Simulation summary

Gd-substituted wurtzite GaN (4.17% cation-site substitution) (unstressed single-domain crystal, disorder represented by a single Ga46Gd2N48 quasirandom cell) was studied in DFT-PBEsol (remark: not checked against measurements), where its elastic stiffness constant C11 equals 322 GPa, its elastic stiffness constant C12 equals 126 GPa, its elastic stiffness constant C13 equals 99 GPa, its elastic stiffness constant C33 equals 348 GPa and its elastic stiffness constant C44 equals 84 GPa.

Within r2SCAN+rVV10, wurtzite-phase Al0.67Sc0.33N in which phosphorus occupies 2.08% of the anion positions (unstressed single-domain crystal, disorder represented by a single Al32Sc16PN47 quasirandom cell) (remark: not checked against measurements) is found to have an elastic stiffness constant C11 of 307 GPa, an elastic stiffness constant C12 of 151 GPa, an elastic stiffness constant C13 of 128 GPa, an elastic stiffness constant C33 of 214 GPa and an elastic stiffness constant C44 of 100 GPa.

Within DFT-r2SCAN, Mg/Sn co-substituted wurtzite GaN with cation-site fractions of 8.33% Mg and 8.33% Sn (unstressed single-domain crystal, disorder represented by a single Ga40Mg4Sn4N48 quasirandom cell) (remark: not checked against measurements) is found to have an elastic stiffness constant C11 of 331 GPa, an elastic stiffness constant C12 of 125 GPa, an elastic stiffness constant C13 of 93 GPa, an elastic stiffness constant C33 of 348 GPa and an elastic stiffness constant C44 of 89 GPa.

gallium-doped Hf0.5Zr0.5O2 in the polar Pca2_1 phase, Ga on 6.25% of cation sites with compensating V_O on 1.56% of O sites ((001) film, -3% biaxial strain, Hf15Zr15Ga2O63 SQS cell, single domain, axis 1 = long axis, axis 3 ∥ P (fluorite reference)) was studied in r2SCAN+rVV10 (remark: not checked against measurements), where its elastic stiffness constant C11 equals 445 GPa, its elastic stiffness constant C22 equals 411 GPa, its elastic stiffness constant C33 equals 442 GPa, its elastic stiffness constant C23 equals 169 GPa, its elastic stiffness constant C13 equals 136 GPa and its elastic stiffness constant C12 equals 218 GPa.

polar orthorhombic (Pca21) HfO2 ((011) film at -1% biaxial strain, single domain, axis 1 the long one and 3 along the polarization as counted from fluorite) was studied in DFT-PBEsol (remark: not checked against measurements), where its elastic stiffness constant C11 equals 427 GPa, its elastic stiffness constant C22 equals 416 GPa, its elastic stiffness constant C33 equals 399 GPa, its elastic stiffness constant C23 equals 140 GPa, its elastic stiffness constant C13 equals 134 GPa and its elastic stiffness constant C12 equals 172 GPa.

Zn/Si co-substituted wurtzite GaN with cation-site fractions of 16.7% Zn and 16.7% Si ((0001) film, 0% epitaxial strain, one Ga32Zn8Si8N48 SQS supercell, single-domain state) was studied in DFT-PBEsol (remark: not checked against measurements), where its elastic stiffness constant C11 equals 337 GPa, its elastic stiffness constant C12 equals 128 GPa, its elastic stiffness constant C13 equals 97 GPa, its elastic stiffness constant C33 equals 374 GPa and its elastic stiffness constant C44 equals 89 GPa.

Within DFT-r2SCAN, gadolinium-doped Hf0.5Zr0.5O2 in the polar Pca2_1 phase, Gd on 12.5% of cation sites with compensating V_O on 3.12% of O sites ((111) film, +2% biaxial strain, Hf14Zr14Gd4O62 SQS cell, single domain, axis 1 = long axis, axis 3 ∥ P (fluorite reference)) (remark: not checked against measurements; the polar phase is strongly distorted) is found to have an elastic stiffness constant C11 of 220 GPa, an elastic stiffness constant C22 of 347 GPa, an elastic stiffness constant C33 of 356 GPa, an elastic stiffness constant C23 of 111 GPa, an elastic stiffness constant C13 of 62 GPa and an elastic stiffness constant C12 of 83 GPa.

wurtzite AlN with Lu on 4.17% of the cation sites (stress-free, one quasi-random Al46Lu2N48 cell, single domain) was studied in DFT-r2SCAN (remark: not checked against measurements), where its elastic stiffness constant C11 equals 386 GPa, its elastic stiffness constant C12 equals 137 GPa, its elastic stiffness constant C13 equals 110 GPa, its elastic stiffness constant C33 equals 357 GPa and its elastic stiffness constant C44 equals 117 GPa.

Within DFT-PBEsol, polar orthorhombic (Pca21) HfO2 with Lu on 3.12% of the cation sites and Ta on 3.12% of the cation sites (stress-free, one quasi-random Hf30LuTaO64 cell, single domain, axis 1 the long one and 3 along the polarization as counted from fluorite) (remark: not checked against measurements) is found to have an elastic stiffness constant C11 of 387 GPa, an elastic stiffness constant C22 of 396 GPa, an elastic stiffness constant C33 of 385 GPa, an elastic stiffness constant C23 of 131 GPa, an elastic stiffness constant C13 of 117 GPa and an elastic stiffness constant C12 of 151 GPa.

Within DFT-r2SCAN, In-substituted wurtzite AlN (8.33% cation-site substitution) ((0001) film, +1% epitaxial strain, one Al44In4N48 SQS supercell, single-domain state) (remark: not checked against measurements) is found to have an elastic stiffness constant C11 of 367 GPa, an elastic stiffness constant C12 of 121 GPa, an elastic stiffness constant C13 of 103 GPa, an elastic stiffness constant C33 of 344 GPa and an elastic stiffness constant C44 of 117 GPa.

polar orthorhombic (Pca21) Hf0.5Zr0.5O2 with Al on 6.25% of the cation sites and Ta on 6.25% of the cation sites (unstressed, one Hf14Zr14Al2Ta2O64 special quasi-random structure, single-domain, long axis labelled 1, positive 3 along the polarization relative to the fluorite parent phase) was studied in DFT-PBEsol (remark: not checked against measurements), where its elastic stiffness constant C11 equals 330 GPa, its elastic stiffness constant C22 equals 377 GPa, its elastic stiffness constant C33 equals 376 GPa, its elastic stiffness constant C23 equals 127 GPa, its elastic stiffness constant C13 equals 98 GPa and its elastic stiffness constant C12 equals 127 GPa.

polar orthorhombic (Pca21) ZrO2 with La on 6.25% of the cation sites and Ta on 6.25% of the cation sites ((001) film at 0% biaxial strain, one quasi-random Zr28La2Ta2O64 cell, single domain, axis 1 the long one and 3 along the polarization as counted from fluorite) was studied in DFT (LDA) (remark: not checked against measurements), where its elastic stiffness constant C11 equals 376 GPa, its elastic stiffness constant C22 equals 385 GPa, its elastic stiffness constant C33 equals 357 GPa, its elastic stiffness constant C23 equals 137 GPa, its elastic stiffness constant C13 equals 127 GPa and its elastic stiffness constant C12 equals 160 GPa.